DFT results

Ge on La's site next to interstitial H in hexagonal La2O3 (P-3m1) (charge +1, spin 1/2, about Cs symmetry, nucleus: La with 7 O at 2.33 to 2.75 Å and 1 H at 2.88 Å, 4.03 Å from the atom with the most spin, mean of 2 alike) was studied in HSE06 (remark: this charge is never the stable one; the isotropic part lacks core polarization), where its isotropic hyperfine constant a_iso of ¹³⁹La equals 13.8 MHz and its anisotropic ¹³⁹La hyperfine coupling constant b (A∥ = a + 2b) equals 1.37 MHz.